{"compound": "Sn3SiGe4", "space_group": "P3m1, trigonal", "system": "Sb_Ge defect (site 4 of 4), x_Sb = 6.25%", "method": "r2SCAN meta-GGA", "electronic density of states near the Fermi level (within about 0.4 eV) [states/eV per atom]": 0.122}
{"compound": "AgAl3", "space_group": "P4/mmm", "system": "under -1% of biaxial strain in the (001) plane", "method": "PBE+D3(BJ)", "electronic density of states near the Fermi level (within about 0.4 eV) [states/eV per atom]": 0.317}